Simulation summary

## β-Al0.75Ga1.25O3/β-AlGaO3 on β-AlGaO3(−201)
a dielectric-dependent hybrid+SOC results
conduction band discontinuity ΔEc (positive if higher in β-AlGaO3): 0.267 eV
calculated energy gap of β-Al0.75Ga1.25O3: 5.993 eV
calculated energy gap of β-AlGaO3: 6.335 eV